Calculated properties

Q: What does DFT (r2SCAN) give for Co on Nb's site at the coherent twin boundary on (112) in Nb (Im-3m) (after sliding sideways from the ideal structure) (remark: not checked against measurements)?
A: The segregation energy (on the site nearest the fault plane, negative if bound) is 0.071 eV and the segregation energy (on the lowest site near the fault, negative if bound) is 0.018 eV.

Q: What does r²SCAN+rVV10 in VASP give for acetic acid adsorbed on Ge(111), with one Cl on each top Ge atom (coverage 0.80 per nm², intact) (remark: not checked against measurements)?
A: The adsorption energy (negative if bound) is -0.25 eV.

Task: estimate the optB86b-vdW on r²SCAN geometries result for Be migration by the interstitial mechanism in HfB2 (P6/mmm) (remark: not checked against measurements).
Answer: migration barrier (within the (001) plane) 1.43 eV, upper bound on the migration barrier (in all three dimensions) 1.67 eV, energy of the true interstitial above the lowest form, where it takes a host atom's site 0.38 eV and migration barrier as a true interstitial, never resting on a host atom's site 1.05 eV

Q: What does CCSD(T)//ωB97X-D3(BJ) give for the gas-phase protolysis Ta(NH2)Br4 + NH3 → Ta(NH2)2Br3 + HBr (remark: the same calculation in ωB97M-V missed its lab check on activation energies; its basis overbinds saddles with such heavy atoms, so the barrier is probably too low)?
A: The transition-state enthalpy at 298 K (relative to the separated reactants, singlet path, step 1 of 2) is 27.3 kJ/mol.

Q: What does r²SCAN on HSE06 geometries give for Nb on Hf's site next to interstitial N in monoclinic HfO2 (P21/c) (charge +1, spin 1/2, about C1 symmetry, nucleus: O with 3 Hf at 2.05 to 2.08 Å and 1 O at 2.36 Å, 3.17 Å from the atom with the most spin) (remark: this charge is never the stable one)?
A: The quadrupole coupling eQVzz/h of ¹⁷O is -1.08 MHz and the net spin on the atom (in its Voronoi cell) is 0.039 electrons.

Q: What does rev-vdW-DF2 give for TaCl4/Al-terminated Al3Ta(110) with an I precoverage of 4.3 nm⁻² (1.4 nm² cell) (remark: the layer rearranges into a higher form than its reference, and a lower one may exist; an adsorbed state may be short-lived)?
A: The shortest bond from adsorbate Ta to surface Ta is 2.76 Å, the shortest bond from adsorbate Ta to surface Al is 2.97 Å, the shortest bond from adsorbate Cl to surface Al is 2.32 Å and the longest Ta-Cl bond length within the adsorbate is 2.54 Å.

Task: estimate the binary-encounter-Bethe (BEB) theory on G0W0 levels//ωB97X-D3(BJ) result for gaseous MeCpH (name: 1-methylcyclopentadiene) (remark: not checked against measurements).
Answer: total electron-impact ionization cross section at 70 eV 15.5 Å², total electron-impact ionization cross section at 100 eV 14.9 Å², total electron-impact ionization cross section at 200 eV 11.7 Å², total electron-impact ionization cross section at 500 eV 6.80 Å² and total electron-impact ionization cross section at 1000 eV 4.10 Å²

Task: estimate the DFT (r2SCAN) result for Re on Sn's site in rutile SnO2 (net spin 2 μB at charge +1 and 3 μB at charge 0) (remark: one charge would lose its carrier to a band; this method missed its lab check).
Answer: transition level above valence band (+1/0) 1.85 eV and transition level below conduction band (+1/0) -0.07 eV

Task: estimate the ωB97X-D3(BJ) result for the gas-phase ligand exchange MoH2(EtCp)2 + AlH3 → MoH3(EtCp) + AlH2(EtCp).
Answer: Al-C distance (new bond in the second product) 2.22 Å, Al-C Mayer bond order (new bond in the second product) 1.87 and Hirshfeld charge on the Al in the second product 0.39 e

Q: What does hybrid DFT (HSE06) give for the O(C)-Mg(C) complex in cubic diamond (carbon) (charge +2, spin 1, about C3v symmetry, nucleus: Mg with 1 O at 1.77 Å and 11 C at 1.87 to 2.57 Å, part of the defect, 1.87 Å from the atom with the most spin)?
A: The quadrupole coupling eQVzz/h of ²⁵Mg is -5.90 MHz, the field-gradient asymmetry η is 0.00, the net spin on the atom (in its Voronoi cell) is 0.126 electrons, the net s spin on the atom (in its PAW sphere) is -0.012 electrons, the net p spin on the atom (in its PAW sphere) is 0.081 electrons and the net d spin on the atom (in its PAW sphere) is 0.039 electrons.

Task: estimate the r²SCAN+rVV10 result for a surface Zn atom (bonded to 3 O, and to O of the adsorbate; 1.3 Å below the adsorbate-free surface's top heavy atom) beside the adsorbed product of the step O-ZnEt* + OH → O-Zn(OH)* + Et (earlier: ZnEt2 binds at O-H and loses Et as C2H6) on hydroxylated wurtzite ZnO(0001) (5.6 bridging OH/nm²) (coverage 0.92 per nm²) (remark: the slab has an unscreened polarization field; the product may have lower forms).
Answer: shortest bond length Zn-O 1.96 Å, longest bond length Zn-O 1.99 Å and bond length Zn-O (to the adsorbate) 2.02 Å

Q: What does rev-vdW-DF2 give for the surface reaction Al(N(CH3)2)(Cp)(ads) → Al(Cp)(ads) + N(CH3)2(ads) on RuAl(110) with Al/Ru termination (remark: this method missed its lab check; an adsorbate's ring lies on the surface, and has nearly left its metal; the saddle has no imaginary mode on a rigid slab; a much lower path may exist)?
A: The activation barrier from the adsorbed reactant is 1.10 eV.

Task: estimate the r²SCAN on r²SCAN+rVV10 geometries result for a surface Ga atom (bonded to 3 N, and to 2 F of the adsorbate; 1.8 Å below the adsorbate-free surface's top heavy atom) beside reacted MoF6 (turned into F6MoO (with O from the slab, on Ga)) on GaN(0001) slab with a mixed top termination of 75% Ga–OH and 25% Ga–H2O (coverage 0.95 per nm²) (remark: the slab has an unscreened polarization field; the surface is metastable, as it has a lower form; other products may be lower).
Answer: Bader charge of Ga (ground state) 1.78 e and Bader charge of Ga (with the core hole, counting its charge) 2.12 e

Task: estimate the DFT (LDA) result for a rutile TiO2 supercell (16 formula units) with 2 Sc and 1 W substituting for Ti atoms (lowest arrangement found, stress-free, space group Cm, the ideal rutile cell's axes a ≤ b) (remark: not checked against measurements; the rutile cell can't hold a distortion that may lower it; functionals disagree on how polar it is; the cell is polar, so this may be a frozen ferroelectric's response; undoped rutile TiO2 comes out much too soft; includes local shifts around the defects).
Answer: ionic polarization from formal charges 4.1 μC/cm²

Q: What does RPBE//rev-vdW-DF2 give for dissociation of adsorbed SiH3OC(CH3)(CHC(CH3)(O)) into acac* and SiH3* on Ru(10-11) (acac: acetylacetonate) (remark: the path may rise further; it probably has a faster way to split; only an estimate, as no saddle converged)?
A: The energy of the transition state relative to the gas-phase reactant is -0.02 eV.

Q: What does rev-vdW-DF2 with HSE06 band edges give for Mo on Ga's site in GaAl3P4 (P-43m) (an ordered alloy, with the pure elements as reservoirs) (remark: not checked against measurements)?
A: The formation energy with Fermi level in mid gap is 2.77 eV and the most stable charge with Fermi level in mid gap is 1 e.

Task: estimate the transition-state theory on PBEsol with r²SCAN+rVV10's prefactor result for a single W adatom on Cu(100) with Pd in a quarter of its top layer (remark: not checked against measurements; functionals disagree on its spin; the added element's arrangement is assumed; the prefactor is assumed, and may be tenfold off).
Answer: rate per path of exchange with a surface atom (25 °C) 3.3e+06 s⁻¹, rate per path of exchange with a surface atom (100 °C) 5.1e+07 s⁻¹, rate per path of exchange with a surface atom (250 °C) 1.2e+09 s⁻¹ and rate per path of exchange with a surface atom (400 °C) 6.8e+09 s⁻¹

Task: estimate the hybrid DFT (HSE06) result for the Cl(O)-Cl(O) complex in alpha-aluminium oxide (R-3c) (charge +1, spin 1/2, about C1 symmetry, nucleus: O with 4 Al at 1.84 to 1.97 Å, 2.6 Å from the atom with the most spin) (remark: this charge is never the stable one).
Answer: principal ¹⁷O hyperfine value (smallest in size) -118 MHz, principal ¹⁷O hyperfine value (middle in size) -118 MHz, principal ¹⁷O hyperfine value (largest in size) -155 MHz and core-polarization part of the isotropic ¹⁷O hyperfine coupling 7.88 MHz

Task: estimate the LAK on r²SCAN geometries result for an O atom (bonded to 1 Ga and 3 Zn at 1.84 to 2.32 Å) in non-crystalline Ga-Zn oxide of metal composition Ga:Zn = 1:5 (defect-free, quenched sample 3) (remark: such values missed their lab check; a learned potential made the glass).
Answer: quadrupole coupling C_Q of ¹⁷O 3.95 MHz

Task: estimate the r²SCAN+rVV10//rev-vdW-DF2 result for the reaction Al(CH3)Cl* → Al(CH3)* + Cl* on Al-terminated NiAl(100) (remark: this method puts whole depositions too far uphill).
Answer: reaction energy (each species adsorbed separately) -0.61 eV

Q: What does DFT (r2SCAN) give for C occupying one Si site near the interface between (1-100)-oriented 4H-SiC and its SiO2 overlayer (5.8 Å into the amorphous SiO2 from interface 1, at a site bonded to 4 O) (remark: one site in one model; one charge is only metastable; includes a wider rearrangement of the stack; not converged with the cell's size; its depth differs with its charge; the same calculation in HSE06 missed its lab check)?
A: The transition level above valence band of 4H-SiC (+1/0) is -0.42 eV and the transition level above valence band of 4H-SiC (0/-1) is 3.60 eV.

Q: What does r²SCAN+rVV10 + harmonic transition-state theory on rescaled r²SCAN geometries and vibrations give for carbon diffusing interstitially in RuTi (Pm-3m) (under 1 bar each of CH4 and H2, as if the solution stayed dilute and no compound formed) (remark: not checked against measurements)?
A: The log10 of the permeability in atoms/(m s) (100 °C) is -28.4, the log10 of the permeability in atoms/(m s) (400 °C) is -3.3 and the log10 of the permeability in atoms/(m s) (800 °C) is 8.5.

Q: What does DFT (r2SCAN) give for MgAl2O4 (Fd-3m) (spinel structure, in tension along [100], other stresses relaxed)?
A: The transverse strain (along [010], at 15% tensile strain) is -4.0 %.

Task: estimate the HSE06 on r²SCAN geometries result for heavily cadmium-doped GaAlAs2 (P-4m2) with 12.5% aluminum-site substitution (1.4×10²¹ cm⁻³) (ordered alloy, periodic array of neutral dopants, at the undoped r2SCAN lattice, no spin-orbit coupling) (remark: not checked against measurements).
Answer: number of free holes per dopant 1 and calculated band gap of the undoped host 1.824 eV

Q: What does HSE06 on r²SCAN geometries give for GaAlAs2 (space group P-4m2) in which Te replaces 3.12% of the As atoms (6.8×10²⁰ cm⁻³) (ordered alloy, periodic array of neutral dopants, at the undoped r2SCAN lattice, no spin-orbit coupling) (remark: not checked against measurements)?
A: The Fermi level above the conduction band edge (undoped host with as many electrons in rigid bands) is 0.400 eV and the density of states at the Fermi level (undoped host with as many electrons in rigid bands) is 4.9e+21 per eV per cm³.

Q: What does DFT (r2SCAN) give for an In atom (bonded to 6 O; 2.93 Å from the defect) at interstitial H (charge +1; as a hydroxyl; nearest metals In at 2.4 Å, In at 2.4 Å, In at 2.8 Å, In at 2.9 Å and In at 2.9 Å) in non-crystalline In-Ga oxide of metal composition In:Ga = 3:1 (remark: such values missed their lab check, which had only other elements; a learned potential made the glass)?
A: The quadrupole coupling C_Q of ¹¹⁵In is 148 MHz and the field-gradient asymmetry η is 0.38.

Q: What does r²SCAN+rVV10 give for the band of the bend of OH bonded to Si (mixed with the motion of the slab's own bonds; the 3rd highest in wavenumber of 3 such; one mode per cell) at the reacting site after the step Ge-O-H* + HfCl4 → Ge-O-HfCl3* + HCl (earlier: GeCl4 binds at O-H and loses Cl as HCl, then H2O replaces the grafted group's Cl with OH, releasing HCl (three times)) on α-cristobalite SiO2(101) slab bearing 4.9 single silanols (≡Si-OH) per square nanometer of surface (1.6 nm² cell) (remark: not checked against measurements; the product may have lower forms; less sure, as it couples to atoms that were held)?
A: The infrared intensity (per cell, field normal to the surface) is 75 km/mol.

Task: estimate the r²SCAN on r²SCAN+rVV10 geometries result for the reaction Y-O + NH3 → Y-NH2 + H-O of one molecule with one Y-O bond in glassy Y2Si2O7 (at one 2.3 Å bond picked as typical, with the attacked Y bonded to 7 O, and the leaving O to 1 Si and 3 Y at angles of 98°, 105° and 129° to the bond) (remark: not checked against measurements; a learned potential made the glass; the search is unsure in glasses with a metal).
Answer: energy of the molecule beside the bond before it reacts (relative to the free gas and the empty glass) 0.17 eV

Task: estimate the hybrid DFT (HSE06) result for near-interface oxygen vacancy in a-La2O3/a-SiO2 (6.1 Å into the amorphous La2O3 from interface 1) (remark: one site in one model; a nearby site is lower; a lower state of another sort isn't counted; includes a wider rearrangement of the stack; a lower structure may be missing; this method missed its lab check).
Answer: transition level above valence band of amorphous La2O3 (+2/+1) 3.27 eV

Q: What does rev-vdW-DF2 give for an isolated Re atom adsorbed on the bare Ta termination of θ-TaN(0001)?
A: The distance to the nearest Ta atom (at the easiest hop's saddle) is 2.43 Å, the height above the clean surface's outermost atom (at the easiest hop's saddle) is 1.85 Å, the Bader charge (at the easiest hop's saddle) is -0.86 e and the magnitude of its Hirshfeld spin moment (at the easiest hop's saddle) is 0.00 μB.

Task: estimate the r²SCAN with semicore states result for an O atom (bonded to 1 In, 2 Ga and 1 Zn at 1.84 to 2.27 Å) in amorphous InGaZnO_x (In/Ga/Zn molar ratio 1/4/1) (defect-free, quenched sample 5) (remark: such values missed their lab check; a learned potential made the glass).
Answer: quadrupole coupling C_Q of ¹⁷O -2.85 MHz

Task: estimate the LAK on r²SCAN geometries result for an O atom (bonded to 3 In; 3.11 Å from the defect) at interstitial H (charge +1; as a hydroxyl; nearest metals In at 2.6 Å, In at 2.7 Å, In at 2.7 Å, In at 2.8 Å and In at 2.8 Å) in non-crystalline In-Zn oxide of metal composition In:Zn = 5:1 (remark: such values missed their lab check; a learned potential made the glass).
Answer: quadrupole coupling C_Q of ¹⁷O 4.64 MHz